{"compound": "WZr₃", "space_group": "Pm3̄n, #223", "method": "EAM (force field)", "atomic volume [Å^3/atom]": 21}
{"compound": "AlZnBO₄", "space_group": "I4̄, #82", "system": "+0.8% biaxial strain in the (001) plane", "method": "vdW-DF-cx", "atomic volume [Å^3/atom]": 10}
{"compound": "AlGaLi₂O₄", "space_group": "I4̄, #82", "method": "DFT (PBEsol)", "VRH shear modulus G [GPa]": 49.32, "isotropic Young's modulus in the Voigt–Reuss–Hill (VRH) scheme [GPa]": 126.2, "elastic modulus C11 [GPa]": 125.3, "elastic modulus C12 [GPa]": 65.91, "elastic modulus C13 [GPa]": 86.53}
{"compound": "TiSi₂O₆", "space_group": "C2, #5", "method": "DFT (PBEsol)", "atomic volume [Å^3/atom]": 15}
{"compound": "In6WO12", "space_group": "R-3", "system": "+3% biaxial strain in the (0001) plane, other dimensions held", "method": "OFR2", "calculated lowest direct band-gap energy E_dir [eV]": 1.779}
{"compound": "TiZrSi", "space_group": "Fmmm, #69", "method": "DFT (PBEsol)", "remark": "without LO-TO splitting", "highest-frequency Γ mode without LO–TO splitting [1/cm]": 384}
{"compound": "CdTa2O6", "space_group": "Imm2", "method": "r2SCAN+D3(BJ)", "calculated lowest direct band-gap energy E_dir [eV]": 3.219}
{"compound": "Ag2B2TeS2Se", "space_group": "C2", "method": "r2SCAN meta-GGA", "m_e* [mₑ]": 0.33}
{"compound": "Na2MgH4", "space_group": "I4/mmm", "method": "DFT-LDA", "remark": "doubtful", "m_e* [mₑ]": 0.56}
{"compound": "Ca2AgMg", "space_group": "Amm2", "method": "DFT (PBEsol)", "enthalpy of formation [eV per atom]": -0.2}
{"compound": "TaCrSrBaO₆", "space_group": "F4̄3m, #216", "system": "at 8 GPa", "method": "HSE12", "remark": "not the ground state", "lowest zone-centre optic mode frequency (negative when imaginary) [1/cm]": 82.38}
{"compound": "CdHgSSe", "space_group": "Pmm2, #25", "method": "DFT-LDA", "enthalpy of formation [eV per atom]": -0.4}
{"compound": "Sc3GaAlN5", "space_group": "R3m", "method": "r2SCAN meta-GGA", "lowest zone-centre optic mode frequency (negative when imaginary) [1/cm]": 63.55}
{"compound": "Bi₂RuFeLa₆", "space_group": "R3m, #160", "method": "MS-B86bl", "remark": "doubtful", "atomic volume [Å^3/atom]": 31}
{"compound": "ZnSc₃C", "space_group": "Pm3̄m, #221", "method": "HSE06 hybrid DFT", "remark": "without LO-TO splitting", "highest-frequency Γ mode without LO–TO splitting [1/cm]": 422}
{"compound": "Sr4TeSI2", "space_group": "P2/m", "method": "HSE06 hybrid DFT", "enthalpy of formation [eV per atom]": -1.7}
{"compound": "ZrRuSe", "space_group": "F-43m", "method": "DFT (PBEsol)", "bulk elastic modulus [GPa]": 159}
{"compound": "In₄TeSe₂S", "space_group": "Cm, #8", "system": "-4.5% biaxial strain in the (100) plane, other dimensions held", "method": "HSE06+D3(BJ)", "calculated energy gap [eV]": 1.5}
{"compound": "AlGa₃As₂Sb₂", "space_group": "R3m, #160", "system": "+2% uniaxial strain along [1-100]", "method": "GAM", "remark": "without LO-TO splitting", "highest-frequency Γ mode without LO–TO splitting [1/cm]": 326}
{"compound": "Ta2PtAl3", "space_group": "R-3m", "method": "r2SCAN+SOC", "atomic volume [Å^3/atom]": 15}
{"compound": "Mg2Zn3Al", "space_group": "R-3m", "system": "-0.8% biaxial strain in the (0001) plane", "method": "DFT (PBEsol)", "atomic volume [Å^3/atom]": 16}
{"compound": "CdNi2AuN", "space_group": "P4/mmm", "method": "r2SCAN+rVV10", "enthalpy of formation [eV per atom]": 0.1}
{"compound": "Zn₂BaO₃", "space_group": "Immm, #71", "method": "r2SCAN meta-GGA", "static k value": 24}
{"compound": "HgMg₅O₆", "space_group": "P2/m, #10", "method": "DFT (PBEsol)", "static k value": 16}
{"compound": "FeMn₂Ta₃", "space_group": "P4/mmm, #123", "method": "r2SCAN meta-GGA", "density of electronic states g(E) within roughly 0.2 eV on either side of the Fermi level [states/eV per atom]": 0.526, "spin polarization around the Fermi energy [%]": 58.98, "VRH shear modulus G [GPa]": 109.4, "isotropic Young's modulus in the Voigt–Reuss–Hill (VRH) scheme [GPa]": 285.0, "elastic modulus C11 [GPa]": 443.4, "elastic modulus C12 [GPa]": 135.9}
{"compound": "TlK₂RbBr₄", "space_group": "P2/m, #10", "method": "HSE06 hybrid DFT", "Debye temperature from elastic wave velocities [K]": 137.2}
{"compound": "Cu₂SiO₃", "space_group": "Cmc2₁, #36", "method": "r2SCAN+D3(BJ)", "remark": "without LO-TO splitting", "highest-frequency Γ mode without LO–TO splitting [1/cm]": 1179}
{"compound": "HgK₂SiSe₄", "space_group": "I4̄2m, #121", "system": "+2.4% uniaxial strain along [001]", "method": "vdW-DF2", "energy relative to the unstrained structure [meV atom⁻¹]": 2.977, "axial stress under uniaxial loading (tensile positive) [GPa]": 1.326}
{"compound": "Al₂Sc₆CN", "space_group": "Fm3̄m, #225", "system": "-1.2% uniaxial strain along [111]", "method": "r2SCAN+rVV10", "density of electronic states g(E) within roughly 0.2 eV on either side of the Fermi level [states/eV per atom]": 0.311, "energy relative to the unstrained structure [meV atom⁻¹]": 1.782, "axial stress under uniaxial loading (tensile positive) [GPa]": -2.644}
{"compound": "Rb2NaInI4", "space_group": "P2/m", "system": "+1.5% biaxial strain in the (100) plane, other dimensions held", "method": "PBE0", "calculated lowest direct band-gap energy E_dir [eV]": 4.308}
{"compound": "ScNb2Si2", "space_group": "P4/mbm", "method": "DFT (PBEsol)", "bulk elastic modulus [GPa]": 168}
{"compound": "Al₃Pd₄La", "space_group": "R3̄m, #166", "method": "HSE06 hybrid DFT", "bulk elastic modulus [GPa]": 111}